ZnO(10-10) (wurtzite), hydroxylated, with 3.0 terminal OH/nm², 3.0 bridging OH/nm² and 3.0 H<sub>2</sub>O/nm², surface O atom (bonded to H and 3 Zn; donating an H bond to O; 1.8 Å below the adsorbate-free surface's top heavy atom) beside reacted hexafluoroacetylacetone (enol) (split into C5HF6O2 (on Zn) and H (on O)), areal coverage of 0.75 per square nanometer / PBEsol ΔSCF on r2SCAN+rVV10 geometries (remark: its lab check passed, but had no case like this; other products may be lower) / E<sub>B</sub>(O 1s) (adsorbate-free surface E<sub>vac</sub> = 0, calibrated to one experimental line) 536.63 eV / O 1s relative binding energy (substrate line set to zero) 1.58 eV
am-InGaZnO<sub>4</sub> with a surface OH concentration of 6.9 per nm², surface O atom (bonded to H and In; accepting an H bond from F; 0.2 Å above the adsorbate-free surface's top heavy atom) beside intact adsorbed HF, areal coverage of 0.86 per square nanometer / PBEsol ΔSCF on r2SCAN+rVV10 geometries (remark: its lab check passed, but had no case like this; one small patch, and a learned potential made the glass; the surface is metastable, as it has a lower form; at best metastable, as a reacted form is lower; a bond of the surface opens) / E<sub>B</sub>(O 1s) (adsorbate-free surface E<sub>vac</sub> = 0, calibrated to one experimental line) 536.39 eV / O 1s relative binding energy (substrate line set to zero) 1.75 eV
pristine (-111) facet of m-HfO<sub>2</sub>, O atom (in C2F3O2; bonded to C, and to Hf of the surface; one of 2 alike) of reacted CF3COOH (split into C2F3O2 (on Hf) and H (on O)), areal coverage of 0.76 per square nanometer / r2SCAN ΔSCF on r2SCAN+rVV10 geometries (remark: its lab check passed, but had no case like this; other products may be lower) / E<sub>B</sub>(O 1s) (adsorbate-free surface E<sub>vac</sub> = 0, calibrated to one experimental line) 537.71 eV / O 1s relative binding energy (substrate line set to zero) 2.23 eV / initial-state contribution to the O 1s core-level shift relative to the substrate peak 1.06 eV / final-state (screening) contribution to the O 1s binding energy shift from the substrate line 1.17 eV
Ru(0001), with a quarter layer of O in hcp hollows (2×2), surface O atom (bonded to 2 Ru, and to Si of the adsorbate; 0.6 Å above the adsorbate-free surface's top heavy atom) beside reacted SiH2(NEt2)2 (split into C8H20N2Si (on O and Ru) and 2 × H (on Ru)), coverage 0.57 per nm² / PBEsol ΔSCF on r2SCAN+rVV10 geometries (remark: its lab check passed, but had no case like this; other products may be lower) / O 1s BE (vs. E<sub>F</sub>, one-point calibration to experiment) 530.03 eV